Computed values

CsHg3Cl6 (space group I4/mmm)
functional: r2SCAN+rVV10
mean atomic volume: 29 A^3/atom

Ba2HfMoO6 (space group P4/mmm)
functional: DFT-r2SCAN
mean atomic volume: 14 A^3/atom